Calculated properties

compound; space group; system; method; remark; result
PbSiC2; P3m1; -; PET-OMat-S (machine-learned potential); without LO-TO splitting; highest Γ-point phonon frequency 767 cm-1
Pt4GeSi3; Pm; +1.2% biaxial strain in the (100) plane; DFT-PBE; -; mean atomic volume 15.9 Å³ per atom